With DFT (PBE), we obtain for the B2 RuSc(110) surface in Pm-3m (t_film = 18.2 Å) a work function of 4.08 eV.